{"compound": "C12H18NiO4", "space_group": "No. 2", "method": "r²SCAN+rVV10", "elastic constant C45 [GPa]": 4.3, "elastic constant C46 [GPa]": 4.5, "elastic constant C56 [GPa]": 1.2}
{"compound": "Al2Rh4MnCr", "space_group": "No. 123", "method": "DFT-r2SCAN", "magnetic moment [μB/atom]": 0.00}
{"compound": "CoTi2O2(PO4)2", "space_group": "P21/c", "method": "r²SCAN+U", "Co magnetic moment [μB]": 2.63}
{"compound": "NpCeRb2O6", "space_group": "No. 225", "method": "r²SCAN shifted to the HSE06 gap", "refractive index n (λ → ∞)": 2.10, "electronic dielectric constant": 4.40, "n(589 nm)": 2.17, "Abbe number": 20, "photon energy hν at the 1 per micron onset of direct absorption [eV]": 4.21, "calculated absorption onset relative to the band gap [eV]": 0.72}
{"compound": "Ca3Pd7Ag2", "space_group": "R-3m", "method": "DFT-r2SCAN", "atomic volume [Å³/atom]": 18.8}
{"compound": "Bi2N2Se3", "space_group": "P-1", "method": "r²SCAN+rVV10 shifted to the HSE06 gap", "RI at 589 nm (close to the ab-plane normal)": 2.81, "principal refractive index at 589 nm approximately along b*": 5.42, "principal refractive index at 589 nm (4° from a)": 6.18}
{"compound": "YMgGa", "space_group": "P63/mmc", "method": "DFT-r2SCAN", "real part of the dielectric function at 633 nm": 7.1, "imaginary part of the dielectric constant at a wavelength of 633 nm": 27}
{"compound": "Ir3CaBa4O12", "space_group": "No. 12", "system": "193Ir Mössbauer spectrum", "method": "DFT-r2SCAN", "average Mössbauer isomer shift (IS) referenced to iridium metal [mm/s]": -0.21}
{"compound": "Al2Au4Y3", "space_group": "No. 12", "method": "DFT-r2SCAN", "elastic constant C44 [GPa]": 43.1, "elastic constant C55 [GPa]": 46.1, "elastic constant C66 [GPa]": 46.6, "elastic constant C15 [GPa]": -12.7, "elastic constant C25 [GPa]": -11.8, "elastic constant C35 [GPa]": -16.3}
{"compound": "Sm5Ga3", "space_group": "P4/ncc", "method": "DFT-r2SCAN", "average atomic basin volume of samarium from Bader analysis [Å3]": 24.3, "average atomic basin volume of gallium from Bader analysis [Å3]": 32.0}
{"compound": "C4H2Cl2N4O2", "space_group": "No. 15", "method": "r²SCAN+rVV10", "a-axis electron effective mass [m_0]": 4.2, "effective electron mass in the b direction [m_0]": 8.0}
{"compound": "Ac2SI2", "space_group": "R-3m", "method": "r²SCAN+rVV10", "plasma energy [eV]": 1.69, "RMS Fermi velocity [×10⁵ m/s]": 3.73, "interconnect figure of merit ρλ [×10⁻¹⁶ Ω m²]": 73.2, "lowest Drude plasma frequency [eV]": 0.15, "maximum plasma energy ħω_p [eV]": 2.07, "ρλ product along the best axis [×10⁻¹⁶ Ω m²]": 48.9}
{"compound": "CoFe3", "space_group": "No. 51", "method": "DFT-r2SCAN", "average atomic basin volume of iron from Bader analysis [Å3]": 11.4, "average atomic basin volume of cobalt from Bader analysis [Å3]": 11.8}
{"compound": "C11H23Cl2NSi2Ti", "space_group": "No. 2", "method": "r²SCAN+rVV10", "main component V_zz of the EFG tensor at N [×10²¹ V/m²]": 2.32, "η_Q(N)": 1, "magnitude of e²qQ/h at the N site [MHz]": 1.15, "max. NQR freq. (N) [MHz]": 1.14, "main component V_zz of the EFG tensor at Ti [×10²¹ V/m²]": -5.08, "η_Q(Ti)": 0.63}
{"compound": "Al3CuRhNiZr3", "space_group": "No. 174", "method": "DFT-r2SCAN", "magnitude of e²qQ/h at the Cu site [MHz]": 9.52, "max. NQR freq. (Cu) [MHz]": 4.76, "main component V_zz of the EFG tensor at Al [×10²¹ V/m²]": -0.81, "η_Q(Al)": 0.80, "magnitude of e²qQ/h at the Al site [MHz]": 2.88, "max. NQR freq. (Al) [MHz]": 0.787}
{"compound": "GaZnCu2Sr", "space_group": "No. 44", "method": "DFT-r2SCAN", "ρλ along the worst axis [×10⁻¹⁶ Ω m²]": 22.9}